Simulation summary

| formula | system | method | remark | d_min(N–Al) [angstrom] | max. N-Al bond distance [angstrom] | N–C(ads) bond length [angstrom] |
|---|---|---|---|---|---|---|
| bare (10-10) face of AlN | surface N atom (bonded to 3 Al, and to C of the adsorbate; 0.1 Å above the adsorbate-free surface's top heavy atom) beside intact adsorbed W(CO)6, adsorption density 1.08 nm⁻² | r2SCAN+rVV10 | at best metastable, as a reacted form is lower; a bond of the surface opens | 1.95 | 1.96 | 1.44 |